Computed values

| formula | symmetry | case | functional | remark | result |
|---|---|---|---|---|---|
| single W atom adsorbed on the Cu(100) surface at a biaxial tensile strain of 1.5% | - | - | DFT (PBEsol) | the same calculation in r2SCAN+rVV10 missed its lab check on metal adatoms; functionals disagree on its spin | adsorption energy from the free atom (negative if bound) -4.220 eV |
| NiSi(010) (clean surface, Pnma indexing, b = shortest axis) | - | Al atom (in CH3Al; bonded to C, and to Ni and 2 Si of the surface) of reacted AlHMe2 (split into CH4Al (on Ni and Si) and CH3 (on Si)), surface concentration Γ = 0.89 nm⁻² | PBEsol ΔSCF on r²SCAN+rVV10 geometries | its lab check passed, but had no case like this; the thin slab distorts; the surface is metastable, as it has a lower form; its calibration, in a metal, may not carry over; other products may be lower | core-level Al 2p3/2 binding energy (from the Fermi level, calibrated to one measured line) 72.52 eV |
| amorphous gallium zinc oxide with an atomic Ga:Zn ratio of 5:1 | - | O atom (bonded to 2 Ga and 1 Zn; 2.63 Å from the defect) at interstitial H (charge -1; as a hydroxyl; nearest metals Ga at 2.4 Å, Ga at 2.6 Å, Ga at 2.6 Å, Ga at 2.8 Å and Zn at 2.8 Å) | DFT (r2SCAN) | not checked against measurements; a learned potential made the glass; it may ionize in a larger cell; metals trap two of the electrons, and in HSE06 such forms are almost never as stable as charge +1; includes a lasting rearrangement of the glass; without the cell's charged background, about 0.2 eV higher per unit of positive charge; with the core hole its sign may differ | initial-state O 1s binding-energy shift (relative to its element's mean in the defect-free film) -0.02 eV; initial-state O 1s binding-energy shift (relative to the same atom without the defect) 0.11 eV |
| gas-phase reaction As(OEt)3 + HF → AsF(OEt)2 + EtOH | - | - | CCSD(T)//PBE0-D3(BJ) | not checked against measurements; the barrier from the reactants' complex may be much higher | activation enthalpy at 298 K (one step, from separated reactants) 57.6 kJ/mol |
| Σ43 (335)[1-10] symmetric tilt grain boundary in bcc Ta | - | - | r²SCAN + Landauer transport | this method missed its lab check; a lower structure may exist; may depend on the cell's size | specific resistance 0.559 fΩ m²; mean electron reflection probability 49.0 %; Landauer conductance per area 0.8769 ×10¹⁵ S/m² |
| amorphous In-Zn oxide (In:Zn = 1:3) | - | Zn atom (bonded to 4 O; 3.30 Å from the defect) at interstitial H (charge -1; as a hydroxyl; nearest metals Zn at 2.2 Å, Zn at 2.3 Å, Zn at 2.4 Å, Zn at 2.6 Å and In at 2.8 Å) | DFT (r2SCAN) | not checked against measurements; a learned potential made the glass; it may ionize in a larger cell; metals trap two of the electrons, and in HSE06 such forms are almost never as stable as charge +1; without the cell's charged background, about 0.2 eV higher per unit of positive charge; with the core hole its sign may differ | initial-state Zn 1s binding-energy shift (relative to its element's mean in the defect-free film) -0.06 eV; initial-state Zn 1s binding-energy shift (relative to the same atom without the defect) -0.13 eV |
| second transition state in the aqueous cleavage of the Sn-O bond of Sn(OH)3-OSi(OH)3 (a cluster model of a silicate of Sn) by HF2⁻ | - | 3 further explicit waters, etchant at 1 mol/L, a path on which the metal first binds the new group; at this point: Sn-F forms | B3LYP-D4/C-PCM | - | Sn-O distance (bond to the leaving group) 1.980 Å; magnitude of the imaginary frequency 99 cm-1; Sn-F distance (forming bond) 2.968 Å; angle between the forming bond and the bond to the leaving group 79 degrees |
| Co | P63/mmc | cleavage through a sheet of interstitial H in the (0001) plane, 9.56 H per nm² or 1 per 2 primitive cells of the plane, neutral cell, cut between atomic planes 1.98 Å apart | r²SCAN+rVV10 on rescaled PBEsol geometries | - | change in the relaxed work of separation per H atom (its segregation energy from the crystal to the new surface, negative if it embrittles) -0.64 eV; relative change in the relaxed work of separation (from the pure crystal's) -19.2 % |